TASK run on N-decorated V_O near the interface of SiO2 on Si0.75Ge0.25(001) strained to match Si, depth in Si0.75Ge0.25 = 0.3 Å, relative to interface 1 (remark: one site in one model; one charge is only metastable; the same calculation in HSE06 missed its lab check) finished: thermodynamic charge transition level ε(0/-1) referenced to the Si0.75Ge0.25 valence band maximum = -0.26 eV
DFT-r2SCAN run on silicon carbodiimide nitride in Aea2, No. 41, Hf at the Si position (Hf_Si) (remark: this charge state isn't settled) finished: dNN(Hf–N) at q = +1 = 2.00 Å, Hf dopant offset from the lattice site at q = +1 = 0.27 Å, dNN(Hf–N) at q = -3 = 2.00 Å, Hf dopant offset from the lattice site at q = -3 = 0.65 Å
PBEsol ΔSCF on r2SCAN+rVV10 geometries run on hydroxylated h-La2O3(0001) with 10.0 OH nm⁻², Si atom (in Cl5Si2; bonded to 2 Cl and Si, and to O of the surface) of the adsorbed product of the step O-H* + Si2Cl6 → O-Si(SiCl3)Cl2* + HCl (SiCl3 = trichlorosilyl), surface coverage 0.83 nm⁻² (remark: not checked against measurements; one of several forms of this termination; the surface is metastable, as it has a lower form; the product may have lower forms; a little less sure, as it converged slowly) finished: Si 2p3/2 binding energy minus that of Si bonded to 3 Cl and Si in gaseous Si2Cl6 = -3.71 eV
r2SCAN+rVV10 run on hydroxylated α-Al2O3(0001), with 15.3 bridging OH per nm², W atom (in F4W; bonded to 4 F, and to 3 O of the surface) of the adsorbed product of the step O-H* + O-WF5* → (O)2WF4* + HF (earlier: WF6 binds at O-H and loses F as HF), coverage 0.73 per nm² (remark: the product may have lower forms) finished: min. W-F bond distance = 1.88 Å, maximum W–F bond length = 1.91 Å, d_min(W_ads–O_surf) = 1.89 Å, max. W-O bond length (adsorbate-substrate) = 2.26 Å, vertical offset Δz from the highest non-H atom of the pre-adsorption surface = 1.4 Å
HSE06 on r2SCAN+rVV10 geometries run on unsupported 8-cation-layer (101) slab cleaved from ferroelectric o-Hf0.5Zr0.5O2 (Pca21), spontaneous polarization along c, Hf and Zr on alternating atomic planes, substitutional NH on O sites at 3 per 37 Å² of each surface (remark: not checked against measurements; includes the effect of the field from its faces' net charge; it may have no barrier to the lower form; only metastable) finished: surface excess energy per unit area, averaged over the top and bottom surfaces and referenced to the crystal and free NH3 and H2O at 0 K = 2.924 J m⁻²
ωB97X-D3(BJ) run on reactant adduct in the vapor-phase ligand-exchange step SiH2F2 + BH3 → SiH3F + BH2F, calculated as a singlet finished: entropy with respect to the infinitely separated reactants (298 K, 1 bar) = -142.8 J/(mol K), Si–B distance for the extra bond between the two reactants = 1.95 Å, Mayer bond order of the extra silicon–boron bond connecting the two reactant fragments = 0.61, Si–H distance for the extra bond between the two reactants = 1.93 Å, Mayer bond order of the extra silicon–hydrogen bond connecting the two reactant fragments = 0.27, H–B distance for the extra bond between the two reactants = 1.25 Å
r2SCAN+rVV10//rev-vdW-DF2 run on surface reaction NH3_ads → NH2_ads + H_ads on RuAl(110), Al/Ru termination (remark: not checked against measurements; the slab's lower magnetic state isn't used) finished: reaction energy relative to isolated adsorbed species, without coadsorbate interactions = -0.36 eV
DFT-HSE06 run on diamond cubic Si in Fd-3m, C on Si's site next to interstitial Na, net spin 0 μB at charge +1 and 1 μB at charge 0 (remark: one charge is never the lowest (negative U); the pair isn't bound at some charges; one vibration describes it poorly; from an extrapolated curve; such barriers missed their lab check, and real ones can be far lower) finished: classical electron-capture energy barrier from the crossing of the configuration-coordinate curves, initial charge +1 = 0.34 eV
LAK + Landauer transport run on two-terminal structure with fcc Rh(111) leads joined by a bcc Nb(110) film of 4 atomic layers, bottom/middle/top, surface cell ratio 11:9:11, ε_max = 0.4%, in-plane rotation of close-packed rows between adjacent crystals 5° (lower interface), 5° (upper interface), leads co-oriented (remark: the same calculation in r2SCAN missed its lab check on sharp joins of pure metals; an idealized interface) finished: RA product = 1.50 fΩ m², mean probability of electron backscattering at the interface = 76.9 %, G/A (Landauer) = 0.5143 ×10¹⁵ S/m²
B3LYP-D4/C-PCM with 12 explicit outer waters run on aqueous species Cd(C2H5O7P2)(H2O)4⁻, octahedral, singlet, ligand bound by 2 phosphoryl O, protonated at alcohol O and phosphoryl O; ligand, in any protonation state: 1-hydroxyethane-1,1-diphosphonate finished: average Cd–O(phosphoryl) bond length = 2.300 Å, mean Cd–O(aqua) distance = 2.360 Å, number of H-bonds donated to outer-shell waters = 6, number of hydrogen bonds accepted from outer-sphere water molecules = 10
G0W0@ωB97X-D3(BJ)//ωB97X-D3(BJ) run on gaseous HfH2F2, name: difluorodihydridohafnium (remark: not checked against measurements) finished: electron binding energy of occupied level 1, numbered downward from the highest with degenerate levels taken together = 11.4 eV, electron binding energy of occupied level 2, numbered downward from the highest with degenerate levels taken together = 12.2 eV, electron binding energy of occupied level 3, numbered downward from the highest with degenerate levels taken together = 15.5 eV, electron binding energy of occupied level 4, numbered downward from the highest with degenerate levels taken together = 15.8 eV, electron binding energy of occupied level 5, numbered downward from the highest with degenerate levels taken together = 16.4 eV, electron binding energy of occupied level 6, numbered downward from the highest with degenerate levels taken together = 36.2 eV
HSE06-D3(BJ)//r2SCAN+rVV10 run on Ge(111), with one H on each top Ge atom, etch step (*Ge)2GeH2 → the surface without it + GeH2(g) (GeH2 leaving; once the site has reacted with 1 H2), 1.25 nm² cell (remark: r2SCAN+rVV10 missed its lab check on desorption; includes the relief of any strain from the step before) finished: reaction energy ΔE with the products at infinite separation = 3.63 eV